Simulation summary

At the r2SCAN+U+rVV10 fit to orders level, Fe2O3 (space group C2/m) (transition: Curie) shows a TC^MFA (total-energy mapping) of 825 K and a paramagnetic Curie temperature θp by total-energy mapping of magnetic orders of -1394 K. As measured, Fe2O3 (hematite, R-3c) has a Curie-Weiss temperature of -2000 K.

At the r2SCAN+U fit to orders level, VO2 (space group Pca2_1) (transition: Curie) shows a TC^MFA (total-energy mapping) of 322 K, a paramagnetic Curie temperature θp by total-energy mapping of magnetic orders of 322 K, a spin-wave bandwidth (total-energy mapping method) of 276 meV and a spin-wave stiffness constant from a fit to the energies of magnetic configurations of 331 meV Å². As measured, VO2 (rutile, P42/mnm) has a Curie-Weiss temperature of -720 K (magnetic susceptibility).

According to r2SCAN fit to orders, mean field, AgCr2Se3Br (space group Ima2) has a TC^MFA (total-energy mapping) of 409 K.

According to r2SCAN+U fit to orders, MnFeSiO4 (space group Cmc2_1) (transition: Curie) has a TC^MFA (total-energy mapping) of 89 K and a paramagnetic Curie temperature θp by total-energy mapping of magnetic orders of -41 K.

At the r2SCAN+U fit to orders, mean field level, monoclinic La2NiMnO6 (transition: Curie) shows a TC^MFA (total-energy mapping) of 383 K.

At the r2SCAN+U fit to orders, mean field level, KFeCl4 (space group I-4) (transition: Curie) shows a TC^MFA (total-energy mapping) of 2 K.

According to r2SCAN+U fit to orders, mean field, Cs3Co3FeO8 (space group P-4) (transition: Curie) has a TC^MFA (total-energy mapping) of 1648 K.

At the r2SCAN+U fit to orders, mean field level, MnTi3O6 (space group P1) (transition: Curie) shows a TC^MFA (total-energy mapping) of 182 K.

At the r2SCAN+U fit to orders, mean field level, MnF3 (space group C2/c) shows a TC^MFA (total-energy mapping) of 213 K.

At the r2SCAN+rVV10 fit to orders, mean field level, GaCrSe3 (space group R3m) shows a TC^MFA (total-energy mapping) of 345 K.

At the r2SCAN+U fit to orders, mean field level, MnFeO4 (space group I4_1md) (transition: Curie) shows a TC^MFA (total-energy mapping) of 665 K.

According to r2SCAN+U fit to orders, Co2Mn3O8 (space group Pmn2_1) (transition: Curie) has a TC^MFA (total-energy mapping) of 240 K, a paramagnetic Curie temperature θp by total-energy mapping of magnetic orders of -141 K, a spin-wave bandwidth (total-energy mapping method) of 58 meV and a spin-wave stiffness constant from a fit to the energies of magnetic configurations of 140 meV Å².

At the r2SCAN fit to orders level, MgMn2Cr2Se6 (space group R-3) (transition: Curie) shows a TC^MFA (total-energy mapping) of 243 K, a paramagnetic Curie temperature θp by total-energy mapping of magnetic orders of 183 K, a spin-wave bandwidth (total-energy mapping method) of 72 meV and a spin-wave stiffness constant from a fit to the energies of magnetic configurations of 74 meV Å².

According to r2SCAN+rVV10 fit to orders, mean field, CrAt3 (space group R-3) has a TC^MFA (total-energy mapping) of 170 K.

According to r2SCAN+U fit to orders, mean field, TlFe2CrO6 (space group R3) (transition: Curie) has a TC^MFA (total-energy mapping) of 676 K.

According to r2SCAN+U fit to orders, mean field, RbCr(SO4)2 (space group P-3) has a TC^MFA (total-energy mapping) of 8 K.